| crystal | symmetry | case | method | remark | formation energy [eV per atom] |
|---|---|---|---|---|---|
| ordered Zr0.5Ti0.5SiO4 | P321, no. 150 | 0% unlike-species pairs, P321 ordering | DFT (PBEsol) | doubtful: it includes the strain energy of another functional's geometry | -2.9 |